Simulation summary

Rb₄P₂₁I (Cmcm) by r2SCAN+rVV10 -> net spin moment 0.00 μB per atom
ZnSeO₄·H₂O (C2/c) by r2SCAN+rVV10 -> net spin moment 0.00 μB per atom